Simulation summary

At the HSE06+D3 level, CO2-III (Cmce) shows an energy difference ΔE with respect to the Pa-3 phase of 7.18 meV/atom.

At the LDA level, simple cubic P (remark: doubtful: it includes the strain energy of another functional's geometry) shows an energy difference ΔE with respect to the Pa-3 phase of -1097 meV/atom.